Simulation summary

Compound	Case	Method	Remark	Result
bilayer of H-WSTe (S-W-Te from the bottom) on WSe2 in AbA AcA stacking	stacking listed bottom to top, anions in uppercase, layers strained to a common in-plane lattice constant	optB86b-vdW	not checked against measurements; sensitive to the choice of valence shells	energy relative to AbA BaB stacking 72.48 meV per unit cell; interlayer spacing between the facing atomic planes 3.669 Å
a bilayer of MoSSe (Se-Mo-S from the bottom) on MoSe2 in AbA CbC stacking	sites lettered from the bottom, anions in capitals, strained to a common lattice	rev-vdW-DF2	not checked against measurements; sensitive to the choice of valence shells	energy relative to AbA BaB stacking 26.45 meV per unit cell; interlayer spacing between the facing atomic planes 3.296 Å
an antiparallel bilayer of MoS2 with its upper layer shifted 7/12 of the cell's long diagonal from AbA AcA stacking	sites lettered from the bottom, anions in capitals, AbA BaB is at 1/3	r2SCAN+rVV10	not checked against measurements	energy relative to AbA BaB stacking 19.49 meV per unit cell; interlayer spacing between the facing atomic planes 3.223 Å
a bilayer of MoSSe (Se-Mo-S from the bottom) on WSe2 in AbA AcA stacking	sites lettered from the bottom, anions in capitals, strained to a common lattice	r2SCAN+rVV10	not checked against measurements	energy relative to AbA BaB stacking 70.41 meV per unit cell; interlayer spacing between the facing atomic planes 3.849 Å; electrostatic potential step (vacuum above minus below) -742.8 mV
bilayer of WSSe (S-W-Se from the bottom) on WSSe (Se-W-S from the bottom) with its upper layer shifted 7/12 of the cell's long diagonal from AbA AcA stacking	sites lettered from the bottom, anions in capitals, AbA BaB is at 1/3	r2SCAN+rVV10	not checked against measurements	energy relative to AbA BaB stacking 17.97 meV per unit cell; interlayer spacing between the facing atomic planes 3.195 Å
bilayer of H-MoSTe (Te-Mo-S from the bottom) on WSe2 in AbA AcA stacking	stacking listed bottom to top, anions in uppercase, layers strained to a common in-plane lattice constant	DFT (LDA)	not checked against measurements	energy relative to AbA BaB stacking 81.38 meV per unit cell; interlayer spacing between the facing atomic planes 3.938 Å; electrostatic potential step (vacuum above minus below) -1365.4 mV
antiparallel bilayer of WS2 midway between AbA BaB and AbA CbC stacking	stacking sequence read from the bottom up, capital letters denote anions	rev-vdW-DF2 in Quantum ESPRESSO on VASP's geometries	not checked against measurements; sensitive to the choice of valence shells	energy relative to AbA BaB stacking 21.40 meV per unit cell
bilayer of WSSe (Se-W-S from the bottom) on MoSSe (S-Mo-Se from the bottom) in AbA AcA stacking	stacking listed bottom to top, anions in uppercase, layers strained to a common in-plane lattice constant	r2SCAN+rVV10	not checked against measurements	energy relative to AbA BaB stacking 68.29 meV per unit cell; interlayer spacing between the facing atomic planes 3.853 Å; electrostatic potential step (vacuum above minus below) 40.1 mV
bilayer of MoSSe (Se-Mo-S from the bottom) on MoSSe (S-Mo-Se from the bottom) in AbA AcA stacking	stacking sequence read from the bottom up, capital letters denote anions	r2SCAN+rVV10	not checked against measurements	energy relative to AbA BaB stacking 68.49 meV per unit cell; interlayer spacing between the facing atomic planes 3.851 Å
an antiparallel bilayer of H-MoTe2 with its upper layer shifted 1/6 of the cell's long diagonal from AbA AcA stacking	sites lettered from the bottom, anions in capitals, AbA BaB is at 1/3	r2SCAN+rVV10	not checked against measurements	energy relative to AbA BaB stacking 60.81 meV per unit cell; interlayer spacing between the facing atomic planes 3.948 Å
antiparallel bilayer of WSe2 midway between AbA BaB and AbA CbC stacking	stacking sequence read from the bottom up, capital letters denote anions	HSE06-D3(BJ) on r2SCAN+rVV10 geometries	not checked against measurements; sensitive to the layer spacing, which this method didn't relax	energy relative to AbA BaB stacking 42.89 meV per unit cell
a bilayer of H-MoSTe (S-Mo-Te from the bottom) on MoSe2 midway between AbA BaB and AbA CbC stacking	sites lettered from the bottom, anions in capitals, strained to a common lattice	optB86b-vdW	not checked against measurements; sensitive to the choice of valence shells	energy relative to AbA BaB stacking 18.28 meV per unit cell; interlayer spacing between the facing atomic planes 3.182 Å
a bilayer of WSSe (S-W-Se from the bottom) on WSe2 in AbA CbC stacking	sites lettered from the bottom, anions in capitals, strained to a common lattice	optB86b-vdW	not checked against measurements; sensitive to the choice of valence shells	energy relative to AbA BaB stacking 18.68 meV per unit cell; interlayer spacing between the facing atomic planes 3.192 Å
antiparallel bilayer of H-WTe2 on H-MoTe2 in AbA CbC stacking	stacking listed bottom to top, anions in uppercase, layers strained to a common in-plane lattice constant	rev-vdW-DF2	not checked against measurements; sensitive to the choice of valence shells	energy relative to AbA BaB stacking 46.75 meV per unit cell; interlayer spacing between the facing atomic planes 3.615 Å
antiparallel bilayer of WS2 on MoS2 with its upper layer shifted 5/6 of the cell's long diagonal from AbA AcA stacking	sites lettered from the bottom, anions in capitals, strained to a common lattice, AbA BaB is at 1/3	r2SCAN+rVV10	not checked against measurements	energy relative to AbA BaB stacking 46.09 meV per unit cell; interlayer spacing between the facing atomic planes 3.471 Å; electrostatic potential step (vacuum above minus below) 19.7 mV
WSe$_2$–MoSe$_2$ bilayer stacked AbA–CbC with the upper MoSe$_2$ layer rotated in plane by 180°	stacking listed bottom to top, anions in uppercase, layers strained to a common in-plane lattice constant	RPA@PBEsol on r2SCAN+rVV10 geometries	not checked against measurements; sensitive to the layer spacing, which this method didn't relax	energy relative to AbA BaB stacking 21.65 meV per unit cell